LAK on r2SCAN geometries predicts that an In atom (neighbours O at 2.05, 2.08, 2.19, 2.19 and 2.20 Å; nearest metal Zn at 3.03 Å; 4.69 Å from the defect) at an O vacancy (charge +1; the missing O was bonded to 2 Ga and 1 Zn; nearest metals Ga at 1.8 Å, Zn at 2.1 Å, Ga at 2.5 Å, In at 3.4 Å and In at 3.7 Å) in low-density a-InGaZnO4 (ρ = 5.24 g/cm³) (remark: not checked against measurements; a learned potential made the glass; the isotropic part lacks core polarization; this form is never the stable one in HSE06) has an isotropic ¹¹⁵In hyperfine coupling of 29.1 MHz, a principal ¹¹⁵In hyperfine value (smallest in size) of 27.7 MHz, a principal ¹¹⁵In hyperfine value (middle in size) of 28.4 MHz and a principal ¹¹⁵In hyperfine value (largest in size) of 31.0 MHz.